Calculated properties

Calculations on C8H4BrNO3 [Pna21] with DFT-HSE06 yield a theoretical direct band gap of 3.58 eV and a theoretical Eg (with SOC) of 3.58 eV.